Computed values

[PBEsol] cadmium manganese telluride (CdMnTe2) [Cm], shear strain of +2.25% between the [100] and [010] directions (remark: doubtful): electron effective mass m* = 1.22 mₑ
[HSE06@PBE] InGaO3 [R-3], -1.6% biaxial strain in the (0001) plane: calculated E_gap = 3.45 eV [measured: unstrained InGaO3 (β-Ga2O3 type, C2/m): band gap = 3.3 eV (approximate)]
[vdW-DF2] ordered Si0.5Ge0.25Sn0.25 [Cm], shear strain of +5.4% between the [010] and [100] directions: mean density of states in a window of roughly ±0.4 eV centred on E_F = 0.108 states/eV per atom
[PBEsol+D3] indium sulfide (In2S) [Pn-3m]: mean density of states in a window of roughly ±0.2 eV centred on E_F = 1.140 states/eV per atom
[r2SCAN] Y3Au3Sb4 [I-43d], +1.2% biaxial strain in the (001) plane: direction-averaged hole mass m_h (harmonic mean) = 0.791 mₑ, strain energy = 3.221 meV per atom, avg. in-plane stress (+ = tension) = 1.752 GPa
[HSE06@PBE] ordered W0.5Mo0.5O3 [P4/n], ε = -2.25% along [100], all other strain components zero: calculated smallest direct gap = 2.453 eV
[r2SCAN] lithium iron hafnium oxide (LiFeHf2O6) [Amm2] (remark: not the ground state): D_calc = 6.291 g/cm³, average nearest-neighbour interatomic distance = 1.944 angstrom, lattice parameter a = 7.991 angstrom, lattice parameter b = 5.575 angstrom, mean distance d_avg of the 20 nearest atoms from the Li site = 3.306 angstrom
[PBE] Ga3N2P [P63mc]: mean density of states in a window of roughly ±0.4 eV centred on E_F = 0.062 states/eV per atom
[HSE06@PBE] BiSbSeTe2, nanosheet, uniaxially strained by +3% along a shortest lattice vector: calculated smallest direct gap = 1.321 eV
[PET-OMAD-S (machine-learned potential)] ordered Si0.1Ge0.9 [Cm] (remark: without LO-TO splitting): highest phonon wavenumber at q = 0 (without LO–TO splitting) = 375 cm⁻¹
[WC] GeTa4C4Sn [P3m1] (remark: doubtful: it includes the strain energy of another functional's geometry): E_f = 0.17 eV per atom
[PBEsol] hafnium molybdenum nitride (Hf2MoN3) [I4/mmm]: D_calc = 12.52 g/cm³, average nearest-neighbour interatomic distance = 2.163 angstrom, lattice parameter a = 3.132 angstrom, c = 13.39 angstrom, mean distance d_avg of the 6 nearest atoms from the Mo site = 2.238 angstrom
[PBE+D3(BJ)] Ge2SiN4 [Pm], ε_[010] = +2%, uniaxial: electron effective mass m* = 0.34 mₑ
[SCAN] V3Ga [Cmmm] (remark: doubtful: it includes the strain energy of another functional's geometry): E_f = -0.13 eV per atom
[MACE-MPA-0 (machine-learned potential)] sodium tantalum bismuth oxide (Na2TaBiO6) [P4/mmm], ε_[100] = +1%, uniaxial: cell volume per atom = 13.8 A^3/atom
[LDA] InSbSe2Te [R3m]: B_0 = 42 GPa
[LDA] Fe3CoPtNi [P4mm]: cell volume per atom = 11.5 A^3/atom
[PBEsol] PdCo3 [R-3m]: mean density of states in a window of roughly ±0.2 eV centred on E_F = 1.121 states/eV per atom, mean Fermi velocity ⟨v_F⟩ = 2.944 10⁵ m/s, spin polarization P close to the Fermi level = -71.15 %, maximum local spin moment = 1.751 μB
[r2SCAN] Sr2CrTeO6 [P-1]: maximum local spin moment = 3.510 μB
[SevenNet-l3i5 (machine-learned potential)] TiTaNbC3 [I4mm]: arithmetic mean of the Voigt and Reuss shear moduli = 172.3 GPa, Young's modulus (Voigt–Reuss–Hill average) = 431.1 GPa, elastic constant C11 = 508.5 GPa, elastic constant C12 = 229.7 GPa, elastic constant C13 = 130.4 GPa, elastic constant C33 = 595.6 GPa
[PET-OMat-S (machine-learned potential)] D022 TiAl3, ε_[110] = -1.6%, uniaxial (remark: without LO-TO splitting): highest phonon wavenumber at q = 0 (without LO–TO splitting) = 365 cm⁻¹
[PBE+U] intermetallic GdPt2Al3 [P6/mmm]: lattice parameter a = 9.438 angstrom, c = 4.223 angstrom
[PBE] lead strontium zirconium oxide (PbSrZr2O6) [P4mm] (remark: doubtful; without LO-TO splitting): highest phonon wavenumber at q = 0 (without LO–TO splitting) = 721 cm⁻¹
[PBEsol] Ge11C [P3m1], ε_biax = -0.8% in the (0001) plane: calculated E_gap = 0.00 eV
[vdW-DF-cx] lanthanum yttrium oxide (LaYO3) [P3m1]: lowest zone-center optical phonon frequency (negative if imaginary) = 123.0 cm⁻¹
[r2SCAN+rVV10] rhombohedral graphite (C) [R-3m], initial symmetry C2/m (remark: doubtful: it includes the strain energy of another functional's geometry): energy difference ΔE with respect to the P63/mmc phase = 0.29 meV per atom
[PBEsol] wurtzite ZnS, starting prototype: wurtzite: E_f = -0.90 eV per atom [measured: ZnS (sphalerite, F-43m): formation enthalpy = -204.1 kJ/mol]
[r2SCAN+rVV10] AlB2N3 [R32], at 0.5 GPa: calculated smallest direct gap = 2.642 eV
[r2SCAN] HgCoAs2O7 [C2/c]: magnetization M = 0.00 Bohr magnetons per atom
[PBE] orthorhombic perovskite BaTiO3: calculated E_gap = 2.34 eV [measured: BaTiO3 (tetragonal, P4mm): band gap = 3.2 eV]
[PET-OMAD-S (machine-learned potential)] TaSbO5 [I4mm], at 7.5 GPa: cell volume per atom = 17.3 A^3/atom
[HSE06] BeLa2Sb2Se [P-6m2]: calculated smallest direct gap = 1.316 eV